Simulation summary

| compound | system | theory | remark | lower limit of log10 of the uptake rate on W(110) over that on Si3N4 (550 °C) | upper limit of log10 of the uptake rate on W(110) over that on Si3N4 (550 °C) |
|---|---|---|---|---|---|
| bare W(110) vs. amorphous Si3N4 (4.3 nm⁻² NH2, 4.3 nm⁻² NH) | initial uptake of MoCl5 after the inhibitor tris(dimethylamino)(methyl)silane (100 Pa; a full layer wherever it stays), precursor pressure of 10 Pa | transition-state theory on rev-vdW-DF2//r²SCAN+rVV10 (no better than guessing on published processes) | this method missed its lab check on sticking probabilities; first steps on ideal surfaces, not a film's selectivity; one patch of a glass that a learned potential made; the limits are for a further step that takes 1 s or no time; the slab has a lower form; this approach missed its lab check on selectivity; uptake on Si3N4 may be too high; uptake on W(110) may be too high | 0.4 | 1.4 |